Cu (Fm3̄m), ordered alloy formed by replacing 1 out of every 16 Cu atoms with Ir, Cu₁₅Ir, neutral, Im-3m symmetry
functional: DFT-PBEsol
lattice constant a_avg expressed for the parent unit cell: 3.585 angstrom

unsupported (110) slab of rutile SnO₂ (space group P42/mnm) containing 6 cation layers, 2×1 cell, bare, 1 Ti_Sn per 43 Å² cell, dopants in the outermost cation layer
functional: LDA on r2SCAN+rVV10 geometries
remark: not checked against measurements
solution energy (taking up rutile TiO2 and giving off rutile SnO2): -0.112 eV per Ti
ΔE_vac(doped) − ΔE_vac(undoped) with ΔE_vac taken as dopant-side face minus far face: -0.50 eV

pristine molybdenum (110) substrate, Si atom (bonded to F and 3 C) of intact adsorbed SiMe3F, surface coverage 0.89 nm⁻²
functional: r2SCAN ΔSCF on r2SCAN+rVV10 geometries
remark: its lab check passed, but had no case like this; at best metastable, as a reacted form is lower; the hole is probably overscreened in this small cell
Si 2p3/2 binding energy (referenced to the Fermi level, calibrated to one measured line): 102.02 eV

fluorinated (110) surface of rutile SnO₂ bearing 9.3 F atoms per nm², ligand transfer F* + AlCl2(CH3) → Cl* + AlFCl(CH3), which hands Cl to a top Sn atom (originally bonded to 5 O and 1 F), 1.29 nm² surface cell
functional: r2SCAN+rVV10
remark: sensitive to the slab's thickness
change in zero-point energy from the adsorbed state to the transition state: -0.01 eV
zero-point correction to the apparent activation barrier, measured from the separated reactants: 0.03 eV
ZPE correction to E_ads before reaction: 0.04 eV

reaction Ti(N(CH3)2)3(Cp)* → Ti(CH3NCH2)(N(CH3)2)2(Cp)* + H* on Si-terminated C54-TiSi2(111) precovered with 3.3 N(CH3)2 per nm², surface cell area 1.82 nm²
functional: harmonic transition-state theory on r2SCAN+rVV10//rev-vdW-DF2
remark: the same calculation in rev-vdW-DF2 missed its lab check on clean surfaces' barriers; the surface itself rearranges; may be too fast, as any rise to the separated fragments isn't counted
decadic logarithm of the forward rate coefficient in s⁻¹ at 200 °C: -3.1
decadic logarithm of the forward rate coefficient in s⁻¹ at 300 °C: -0.4
decadic logarithm of the forward rate coefficient in s⁻¹ at 400 °C: 1.5
decadic logarithm of the reactive sticking coefficient at 300 °C in the absence of blocking by the layer: -12.7

bare anatase TiO2(101), top Ti atom (originally bonded to 5 O) carrying 4 CF3COO (the surface has 4 H on its O atoms), 1.55 nm² cell
functional: r2SCAN+rVV10
remark: a state may be metastable
Bader partial charge on the titanium atom: 2.33 e
total ligand charge from Bader analysis: -2.84 e
distance the Ti atom is displaced outwards: 2.64 angstrom
smallest bond length linking the titanium atom to the surface: 1.66 angstrom
number of remaining Ti–surface bonds: 1

Ni2Al3 (P-3m1), Si on Ni's site, rich limits set by the pure elements or spontaneous vacancies, ignoring other compounds
functional: DFT-r2SCAN
remark: not checked against measurements
dissolution energy of Si from bulk Si (Ni-rich): 1.73 eV
dissolution energy of Si from bulk Si (Al-rich): 0.13 eV

Si–N bond cleavage by F⁻ in the silicon nitride cluster model Si(OH)₃-NHSi(NH₂)₃ in aqueous solution, with 3 extra explicit water molecules and 1 M etchant, via an associative route
functional: ωB97M-V/SMD//B3LYP-D4
remark: this method missed its lab check
ΔG(separated reactants → reactant complex) at 25 °C: 17.0 kJ mol⁻¹
Gibbs free energy change at 25 °C from the separated reactants to transition state 1 (Si-F bond-forming step): 46.7 kJ mol⁻¹
ΔG for forming the first intermediate, an adduct, from the separate reactants at 25 °C: 37.1 kJ mol⁻¹
Gibbs free energy of TS2 (2 H transfers) relative to the separated reactants at 25 °C: 72.2 kJ mol⁻¹
G(INT2, adduct) − G(separated reactants) at 25 °C: 44.9 kJ mol⁻¹
Gibbs free energy of TS3 (Si-N bond cleavage) relative to the separated reactants at 25 °C: 53.2 kJ mol⁻¹

wurtzite GaN (P6₃mc), In substitutional on Ga next to a vacancy on the N sublattice (In_{Ga}–V_{N}), charge +3, atom: In with 3 N at 2.05 to 2.07 Å, part of the defect
functional: DFT-r2SCAN
net Bader charge on In in the ground state: 1.40 e

Al(CH₃)₂ on Al-terminated RuAl(100) with 14.9 F atoms per nm² preadsorbed, surface cell area 1.07 nm²
functional: optB88-vdW//rev-vdW-DF2
remark: the same calculation in rev-vdW-DF2 missed its lab check on clean surfaces; the surface itself rearranges; it binds differently on the clean surface
ΔΔE_ads vs. clean surface (positive = weaker binding): -1.99 eV

NH₂-functionalized Si(100)-(2×1) with one NH₂/H pair on each dimer, identically oriented throughout the row, reaction N-H* + SiH3(NiPr2) → N-SiH3* + HNiPr2 (first ligand exchange), 1.18 nm² supercell
functional: transition-state theory on rev-vdW-DF2//r2SCAN+rVV10
remark: r2SCAN+rVV10 missed its lab check on barriers
log_10 k(100 °C) for barrier crossing by the adsorbed reactant (k in s⁻¹): 1.8
log_10 k(200 °C) for barrier crossing by the adsorbed reactant (k in s⁻¹): 3.9
log_10 k(300 °C) for barrier crossing by the adsorbed reactant (k in s⁻¹): 5.2
log_10 k(400 °C) for barrier crossing by the adsorbed reactant (k in s⁻¹): 6.2

cubic GaP, Hg substitutional on Ga (Hg_{Ga}), charge 0, spin 1/2, about Cs symmetry, nucleus: Ga with 4 P at 2.33 to 2.37 Å, 2.33 Å from the atom with the most spin
functional: DD-PBE0 on HSE06 geometries
remark: probably depends on the cell's size; sensitive to the k-mesh; the isotropic part lacks core polarization
Fermi contact term for ⁶⁹Ga: -25.4 MHz
⁶⁹Ga anisotropic hyperfine parameter b (A∥ = a + 2b): -0.92 MHz

the first transition state in the aqueous cleavage of the Ge-Ge bond of GeH-Ge at a corner of a ten-atom cage cut from germanium and capped with H, as on a (111) face (a cluster model of germanium) by HF, 3 further explicit waters, etchant at 1 mol/L, dissociative path; at this point: Ge-Ge breaks and H transfer
functional: ωB97M-V/SMD//B3LYP-D4
Ge-Ge WBO (bond to leaving group): 0.49
IAO charge on the central Ge atom: 0.14 e
net atomic charge of the leaving Ge from IAO population analysis: 0.31 e

Ir (Fm3̄m), interstitial H paired with Ti substituting for Ir, 108-atom host supercell
functional: DFT-r2SCAN
remark: not checked against measurements; only an order of magnitude, with no vibrational entropy
base-10 logarithm of the mass-action constant for pair formation at 100 °C (dilute solution, concentrations per host atom): 3.1
base-10 logarithm of the mass-action constant for pair formation at 400 °C (dilute solution, concentrations per host atom): 2.3

an O vacancy in amorphous In2O3, 180-atom sample no. 6, Fermi level at the conduction band minimum, against ½O2
functional: DFT-r2SCAN
remark: a learned potential made the glass; not checked against measurements
formation energy E^f[X^q] of the lowest-energy site, q = +2: 1.06 eV

the aqueous cleavage of the Si-Cl bond of Si(SiH3)3-Cl (a cluster model of silicon after a halogen's etch) by HF, 1 further explicit water, etchant at 1 mol/L, associative path
functional: ωB97M-V/SMD//B3LYP-D4
remark: this method missed its lab check; the change with temperature is unreliable
maximum Gibbs energy rise from the reactants or any minimum to a later transition state at 80 °C: 50.6 kJ mol⁻¹
log10(k_Eyring/s⁻¹) per bond at 80 °C with 1 mol/L etchant: 5.4

2H-AlN, Be substitutional on Al next to a C substitutional on N (Be_{Al}–C_{N}), charge +4, C1 symmetry, local vibrational mode: the 2nd highest of 3, shared by the defect's Be and C
functional: DFT-r2SCAN
proportion of the vibrational mode's kinetic energy localised on the carbon of the defect: 0.53
proportion of the vibrational mode's kinetic energy localised on the beryllium of the defect: 0.15
normalized kinetic energy distribution (KED) weight in the mode for a neighboring N atom 1.43 Å away from the defect's C: 0.15
normalized kinetic energy distribution (KED) weight in the mode for a neighboring N atom 1.37 Å away from the defect's C: 0.10
normalized kinetic energy distribution (KED) weight in the mode for a neighboring N atom 1.60 Å away from the defect's Be: 0.02
angle of the mode eigenvector to the crystallographic c axis at the defect's carbon atom: 18 deg

InGaZnO₄ (P2/m), Li substitutional on Zn next to a Li substitutional on Zn (Li_{Zn}–Li_{Zn}), cation-ordered structure, total magnetic moment 0 μB for q = 0 and 1 μB for q = -1, metastable configuration at q = -1
functional: DFT-r2SCAN
remark: less sure for a partly filled level; one charge would lose its carrier to a band; this method missed its lab check
E(0/-1) - E_VBM: -0.38 eV
E_CBM - E(0/-1): 2.18 eV

the reaction MoO2Br2(g) + 2 (CH3)2NNH2(g) → MoN(s) + Br2(g) + 2 HCN(g) + 2 CO(g) + 7 H2(g) + 1/2 N2(g)
functional: rev-vdW-DF2
remark: this method missed its lab check, putting depositions too far uphill
E_elec(products) − E_elec(reactants): 7.20 eV
reaction free energy ΔG(T = 200 °C, pi = 1 bar for each gas): -0.50 eV
reaction free energy ΔG(T = 300 °C, pi = 1 bar for each gas): -1.75 eV
reaction free energy ΔG(T = 400 °C, pi = 1 bar for each gas): -3.01 eV

V2N (P-31m), Sb migration by the vacancy mechanism, on V's site, paired with a vacancy of V
functional: PBEsol on r2SCAN geometries
remark: not checked against measurements; activation energies built on it missed their lab check
activation energy for migration in the [001] direction: 4.27 eV
upper bound on the 3D migration barrier: 4.33 eV
highest saddle-point energy for solute jumps, relative to the most stable solute–vacancy pair: 4.27 eV

amorphous multicomponent oxide with In, Ga and Zn cations in a mole ratio of 3:2:1, Zn atom (bonded to 5 O at 2.00 to 2.12 Å), undefected host, quenched structure no. 4
functional: LAK on r2SCAN geometries
remark: such values missed their lab check; a learned potential made the glass; the sign means little, as η is near 1
⁶⁷Zn C_Q: 14.3 MHz

amorphous multicomponent oxide with In, Ga and Zn cations in a mole ratio of 5:1:6, Zn atom (bonded to 5 O; 3.86 Å from the defect) at an O vacancy (charge 0; the missing O was bonded to 3 In and 1 Zn; nearest metals Zn at 1.6 Å, In at 2.1 Å, In at 2.3 Å, In at 2.8 Å and In at 2.9 Å)
functional: DFT-r2SCAN
remark: not checked against measurements; a learned potential made the glass; with the core hole its sign may differ
Zn 1s BE shift (initial state only) vs. mean Zn BE of the defect-free film: 0.12 eV
initial-state ΔBE(Zn 1s) vs. the same atom without the defect: -0.01 eV

H-covered 4H-SiC(0001) with one adatom bound to each topmost Si, etch step (*C)3Si(OH) + H2O(g) → (*C)2Si(OH)2 + *CH (H2O breaking the Si-C back bond), 0.98 nm² surface cell
functional: r2SCAN+rVV10
remark: on the hexagonally stacked one of this polytype's two terraces
Si-O distance at the transition state (a bond that the reaction forms): 1.79 Å
C-H distance at the transition state (a bond that the reaction forms): 1.36 Å
oxygen–hydrogen separation in the transition state for the bond that breaks: 1.18 angstrom
silicon–carbon separation in the transition state for the bond that breaks: 2.38 angstrom
TS imaginary frequency (lower bound): 1030 1/cm

threefold-coordinated C atom (Si_3≡C•) near the interface of SiO₂ on polar 4H-SiC faces, 0.8 Å into the 4H-SiC from interface 2, the C face, (000-1), of 4H-SiC against SiO2, total charge +1, reaction: C-H → bare C + H on a nearby anion
functional: DFT-r2SCAN
remark: one path at one site in one model; the same calculation in HSE06 missed its lab check
energy of the transition state relative to the neutral passivated site alone and a hole at the valence edge of 4H-SiC: 2.38 eV

Ti substituting for Si at the (101) twin boundary in MnP-type NiSi, 0.99 solute atoms per nm²
functional: DFT-r2SCAN
remark: not checked against measurements; a lower structure may exist
segregation energy at the most favourable site relative to the corresponding bulk NiSi site, negative if bound: -1.03 eV

amorphous In-Ga-Zn oxide (In:Ga:Zn = 4:2:3), In atom (bonded to 5 O; 3.64 Å from the defect) at an O vacancy holding two H (charge 0; as two H on metals; the missing O was bonded to 1 In, 1 Ga and 2 Zn; nearest metals Ga at 1.6 Å, Zn at 1.9 Å, In at 2.5 Å, Zn at 2.7 Å and Zn at 3.4 Å)
functional: HSE06 on r2SCAN geometries
remark: such values missed their lab check, which had only other elements; a learned potential made the glass
¹¹⁵In C_Q: 242 MHz

ordered Ga₀.₁₂₅Al₀.₈₇₅N (Cm), Pd substitutional on Ga (Pd_{Ga}), ordered structure, atoms exchanged with the bulk elements
functional: DFT-HSE06
remark: a hybrid suits this metal reservoir poorly; not checked against measurements
formation energy for EF in the middle of the band gap: 5.26 eV
stable charge state q at midgap EF: -1 e
formation energy at the VBM for charge state +2: 4.18 eV
formation energy at the VBM for charge state +1: 4.34 eV
formation energy at the VBM for charge state 0: 5.40 eV
formation energy at the VBM for charge state -1: 7.87 eV

inward diffusion of O at the Si-terminated hexagonal MoSi2(10-11) surface, the most weakly bound atom of an adsorbed layer of 5.6 O atoms/nm² (4 per cell), with the others left on the surface, from its most stable site up to 2.15 Å deep to that 2.15 to 4.3 Å deep
functional: rev-vdW-DF2
remark: not checked against measurements; not the effective barrier, as the route passes a lower minimum that would trap the atom
saddle-point energy relative to the initial site, ZPE not included: 1.56 eV

NbC (Fm3̄m), Au diffusion by exchange with a vacancy, substituting for C, as a complex with a vacant C site
functional: RPBE on r2SCAN geometries
remark: the same calculation in r2SCAN missed its lab check; the ideal crystal is unstable in this method
activation energy of diffusion at a fixed vacancy concentration: 3.10 eV

α-cristobalite SiO₂(101) slab bearing 4.9 single silanols (≡Si-OH) per square nanometer of surface, band of the Si-O stretch of OH bonded to Si (mixed with the bend of OH bonded to Si; the lower in wavenumber of 2 such; 2 modes per cell) at the reacting site after the step O-H* + SiMe3(OEt) → O-SiMe2(OEt)* + CH4, cell area 1.6 nm²
functional: r2SCAN+rVV10
remark: such values missed their lab check in r2SCAN+rVV10; the product may have lower forms
harmonic vibrational frequency of the band's lowest mode: 909 1/cm
position of the band's highest-lying mode in the harmonic approximation: 932 1/cm

Si on Ga's site with added H near the interface of amorphous SiO2 on β-Ga2O3(-201), at a depth of 2.5 Å inside the β-Ga₂O₃, measured from interface 1
functional: DFT-r2SCAN
remark: one site in one model; shallow levels aren't counted; its depth differs with its charge
stable charge across the gap of β-Ga2O3: 2 e

freestanding (001)-oriented monoclinic ZrO₂ (P21/c) thin film with a thickness of 6 cation layers, 2x1 cell, bare film, Sc-doped at 2 Zr sites with 1 O vacancy, cell area 54 Å², dopants in the 2nd cation layer
functional: r2SCAN+rVV10
remark: not checked against measurements; includes a move of the O vacancy to the surface
⟨ECoN⟩ of Sc: 6.2
average length of the bonds formed by scandium: 2.156 angstrom
mean QTAIM charge of Sc: 2.11 e
shortest interatomic distance d(Sc–Sc): 5.09 angstrom
minimum Sc–oxygen vacancy separation: 4.20 angstrom
mean per-bond change in bond vector at large distances from the dopants: 0.02 angstrom